First-principles data

compound; space group; case; theory; remark; result
monoclinic HfO2; P21/c; interstitial Co, net spin 2 μB at charge +1 and 1 μB at charge 0, in a metastable form at charge 0; r2SCAN; such barriers missed their lab check, and real ones can be far lower; "Eb,n (classical, CC diagram, q = +1 before capture) 0.00 eV; electron capture barrier from Marcus theory (initial charge state +1) 0.00 eV"
α-Al2O3; -; O_{i}, net spin 0 μB at charge 0 and 1 μB at charge -1; HISS; "one charge is never the lowest (negative U); from an extrapolated curve; such barriers missed their lab check, and real ones can be far lower"; "Eb,n (classical, CC diagram, q = 0 before capture) 0.05 eV; electron capture barrier from Marcus theory (initial charge state 0) 0.01 eV; ΔEb for h⁺ capture (Marcus), initial charge state -1 0.07 eV"
β-Si3N4; -; nearest-neighbor Vac_{N}–Mg_{Si} pair, on the N site with 3 Si neighbours at a mean 1.74 Å, net spin 1 μB at charge -2 and 0 μB at charge -3; HSE06; "the pair isn't bound at some charges; such barriers missed their lab check, and real ones can be far lower"; "Eb,n (classical, CC diagram, q = -2 before capture) 0.00 eV; electron capture barrier from Marcus theory (initial charge state -2) 0.00 eV"
beta-Ga2O3; -; Ga_{i}, net spin 0 μB at charge +3 and 1 μB at charge +2; HSE06; "one charge is never the lowest (negative U); the host also self-traps holes; such barriers missed their lab check, and real ones can be far lower"; hole capture barrier Eb (classical, CCD, initial charge state q = +2) 0.84 eV
wurtzite GaN; P63mc; Ni on Ga's site, net spin 3 μB at charge 0 and 2 μB at charge -1; HISS; "from an extrapolated curve; such barriers missed their lab check, and real ones can be far lower"; "Eb,n (classical, CC diagram, q = 0 before capture) 1.31 eV; hole capture barrier Eb (classical, CCD, initial charge state q = -1) 0.52 eV"
InGaZnO4 (indium gallium zinc oxide); P2/m; W_{Ga}, with its cations ordered, net spin 0 μB at charge +3 and 1 μB at charge +2; HSE06; such barriers missed their lab check, and real ones can be far lower; hole capture barrier Eb (classical, CCD, initial charge state q = +2) 0.36 eV
bixbyite In2O3; -; O_{i}, net spin 1 μB at charge -1 and 0 μB at charge -2; DD-r2SCAN; "one charge is never the lowest (negative U); such barriers missed their lab check, and real ones can be far lower"; "Eb,n (classical, CC diagram, q = -1 before capture) 0.05 eV; electron capture barrier from Marcus theory (initial charge state -1) 0.03 eV"
monoclinic ZrO2; -; Li_{Zr}, net spin 0 μB at charge -1 and 1 μB at charge -2; DD-r2SCAN; "one charge is never the lowest (negative U); one vibration describes it poorly; the host also self-traps holes; such barriers missed their lab check, and real ones can be far lower"; hole capture barrier Eb (classical, CCD, initial charge state q = -2) 0.48 eV
4H-SiC; -; Cl_{C}, on the hexagonal site of C, net spin 0 μB at charge +1 and 1 μB at charge 0; HISS; "the spin is unsure; from an extrapolated curve; such barriers missed their lab check, and real ones can be far lower"; Eb,n (classical, CC diagram, q = +1 before capture) 0.01 eV
low quartz (SiO2); -; Ga_{Si}, net spin 1 μB at charge 0 and 0 μB at charge -1; DD-r2SCAN; "from an extrapolated curve; such barriers missed their lab check, and real ones can be far lower"; hole capture barrier Eb (classical, CCD, initial charge state q = -1) 0.53 eV
diamond cubic Si; Fd-3m; Bi on Si's site next to Zn on Si's site, net spin 1 μB at charge 0 and 0 μB at charge -1; HSE06; "from an extrapolated curve; such barriers missed their lab check, and real ones can be far lower"; Eb,n (classical, CC diagram, q = 0 before capture) 0.78 eV
ZB GaAs; -; nearest-neighbor Vac_{As}–Si_{Ga} pair, net spin 0 μB at charge 0 and 1 μB at charge -1; HSE06; "the same atoms are lower as another defect; one vibration describes it poorly; such barriers missed their lab check, and real ones can be far lower"; "Eb,n (classical, CC diagram, q = 0 before capture) 0.04 eV; electron capture barrier from Marcus theory (initial charge state 0) 0.02 eV"
zinc-blende SiGe; F-43m; Cr on Si's site, an ordered alloy, net spin 2 μB at charge 0 and 3 μB at charge -1; HSE06; "may be a broken-symmetry spin state; from an extrapolated curve; such barriers missed their lab check, and real ones can be far lower"; "Eb,n (classical, CC diagram, q = 0 before capture) 0.26 eV; hole capture barrier Eb (classical, CCD, initial charge state q = -1) 0.45 eV"
Ge-I; -; Rh_{Ge}, net spin 0 μB at charge +1 and 1 μB at charge 0; r2SCAN; "from an extrapolated curve; such barriers missed their lab check, and real ones can be far lower"; Eb,n (classical, CC diagram, q = +1 before capture) 1.17 eV
wurtzite ZnO; -; nearest-neighbor H_{i}–Vac_{O} pair, net spin 0 μB at charge +3 and 1 μB at charge +2, in a metastable form at charge +2; HSE06; "one charge is never the lowest (negative U); the pair isn't bound at some charges; such barriers missed their lab check, and real ones can be far lower"; hole capture barrier Eb (classical, CCD, initial charge state q = +2) 0.08 eV